Calculations on interstitial O<sub>2</sub> in a-InGaZnO<sub>4</sub> (cooling rate 270 K/ps) (E<sub>F</sub> at the conduction band minimum, O<sub>2</sub> gas reservoir, average for sites adjoining voids) with HSE06 (relaxed in HSE06) (remark: a learned potential made the glass; not checked against measurements, and a related check on crystals missed; without dispersion) yield a formation energy at charge 0 of 0.73 eV, a formation energy at charge -1 of -0.05 eV and a formation energy at charge -2 of -0.49 eV.
With rev-vdW-DF2, we obtain for OH adsorbed on Ni/Si-terminated NiSi(010) (axes b < a < c) (remark: this method missed its lab check) an E<sub>form</sub> using H<sub>2</sub>O gas and H<sub>2</sub> gas as references of -1.19 eV.